Simulation summary

crystal & space group & theory & remark & result \\
\hline
In$_{3}$La$_{2}$Sr$_{2}$ & R$\bar{3}$m, #166 & r2SCAN & - & formation enthalpy -0.5 eV/atom \\
Cs$_{6}$FeO$_{5}$Zn & Cm, #8 & r²SCAN+U+rVV10 shifted to the HSE06 gap & - & refractive index at 589 nm for light polarized at 30° to a 1.97; n (E ∥ b, λ = 589 nm) 1.98; refractive index at 589 nm at 36° to the c axis 1.99 \\
CoNiPt2 & Cmmm & r2SCAN & - & net spin moment 1.0 μB/atom \\
CoMn$_{2}$ & Imma, #74 & r2SCAN & metallic, and in good metals electrons carry most of the heat & bulk/shear modulus ratio 1.45; longitudinal speed of sound 5.65 km s⁻¹; shear-wave speed c$_{s}$ 3.39 km s⁻¹; average acoustic velocity 3.75 km s⁻¹; θ$_{Debye}$ 480 K; κ$_{min}$ 1.3 W/m-K \\
PSe$_{3}$TeY & P$\bar{1}$, #2 & r²SCAN+rVV10 & - & compression modulus 26 GPa \\
KAgPb2 & Cmcm & r2SCAN & - & average Bader volume of K 22.0 Å³; average Bader volume of Ag 25.8 Å³; average Bader volume of Pb 36.8 Å³ \\
Ir$_{2}$RhSc$_{3}$Sn$_{3}$ & P$\bar{6}$2m, #189 & r2SCAN & - & shear modulus μ 57.4 GPa; modulus of elasticity 151 GPa; Poisson's ratio 0.32; mass per unit volume 9.68 g/cm3; modulus of hydrostatic compression 129 GPa; universal anisotropic index 1.1 \\
AgLa$_{8}$Mg$_{2}$ & C2/m, #12 & r2SCAN & - & real part of the dielectric constant at a wavelength of 633 nm -14; imaginary permittivity ε″ at 633 nm 22 \\
AcBaN$_{4}$Tc & P2$_{1}$/m, #11 & r2SCAN & - & electric field gradient (EFG) V$_{zz}$ at barium nuclei -6.80 ×10²¹ V/m²; asymmetry parameter of the electric field gradient at Ba 0.98; modulus of the barium nuclear quadrupole coupling e²Qq/h 38.8 MHz; maximum barium nuclear quadrupole resonance (NQR) frequency 22.3 MHz; electric field gradient (EFG) V$_{zz}$ at actinium nuclei 23.1 ×10²¹ V/m²; asymmetry parameter of the electric field gradient at Ac 0.74 \\
BrI$_{2}$Sc & Immm, #71 & r²SCAN+rVV10 shifted to the HSE06 gap & - & refractive index n$_{a}$ at 589 nm 2.50; n (E ∥ b, λ = 589 nm) 2.31; refractive index along the c axis at 589 nm 2.32 \\
AcCl$_{3}$ & P6$_{3}$/m, #176 & r²SCAN+rVV10 & - & electric field gradient (EFG) V$_{zz}$ at actinium nuclei -6.07 ×10²¹ V/m²; asymmetry parameter of the electric field gradient at Ac 0.00; electric field gradient (EFG) V$_{zz}$ at chlorine nuclei -3.38 ×10²¹ V/m²; asymmetry parameter of the electric field gradient at Cl 0.44; modulus of the chlorine nuclear quadrupole coupling e²Qq/h 6.67 MHz; maximum chlorine nuclear quadrupole resonance (NQR) frequency 3.44 MHz \\
La3Zn2Sb3O14 & R-3m & r2SCAN & - & electric field gradient (EFG) V$_{zz}$ at lanthanum nuclei 7.17 ×10²¹ V/m²; asymmetry parameter of the electric field gradient at La 0.44; modulus of the lanthanum nuclear quadrupole coupling e²Qq/h 35.7 MHz; maximum lanthanum nuclear quadrupole resonance (NQR) frequency 7.50 MHz; electric field gradient (EFG) V$_{zz}$ at antimony nuclei -15.4 ×10²¹ V/m²; asymmetry parameter of the electric field gradient at Sb 0.06 \\
Li$_{6}$N$_{6}$U$_{2}$Zr & P$\bar{3}$1m, #162 & r2SCAN & - & average Bader volume of Li 3.1 Å³; average Bader volume of U 17.1 Å³; average Bader volume of Zr 11.6 Å³; average Bader volume of N 17.2 Å³ \\
GaMg$_{14}$Sn & P4/mmm, #123 & r2SCAN & - & minimum magnesium–gallium bond distance d$_{min}$ 3.08 Å; NN Mg–Mg separation 3.09 Å; minimum magnesium–tin bond distance d$_{min}$ 3.13 Å \\
Th2RuIr3Si4 & P-4m2 & r2SCAN & - & reflectance at 450 nm 47 %; reflectance at 550 nm 45 %; reflectance at 633 nm 46 %; reflectance at 650 nm 47 % \\
GeNiRuZn & Pmmm, #47 & r2SCAN & - & Im ε$_{inter}$ at ħω = 3 eV 11; Im ε$_{inter}$ at ħω = 5 eV 8.7 \\